* orthorhombic Mo$_2$C (110): r²SCAN surface energy per unit area 2.99 J/m2